DFT results

At the PBE0-D3(BJ) level, the gas-phase reaction Cu(acac)(vtms) → Cu(acac) + SiMe3(vinyl) (acac: acetylacetonato, vtms: vinyltrimethylsilane) shows a shortest Cu-C distance to the leaving ligand in the reactant of 1.965 Å, a longest Cu-C distance to the leaving ligand in the reactant of 1.974 Å, a total Wiberg-Mayer bond order to the leaving ligand of 0.80, a Bader charge on the leaving ligand in the reactant of -0.08 e and an electronic dissociation energy to unrelaxed fragments of 221 kJ/mol. According to PBE0-D3(BJ), the gas-phase reaction Cu(MeCp)2 → Cu(MeCp) + MeCp has a shortest Cu-C distance to the leaving ligand in the reactant of 2.030 Å, a longest Cu-C distance to the leaving ligand in the reactant of 3.033 Å, a total Wiberg-Mayer bond order to the leaving ligand of 0.77, a Bader charge on the leaving ligand in the reactant of -0.27 e and an electronic dissociation energy to unrelaxed fragments of 249 kJ/mol.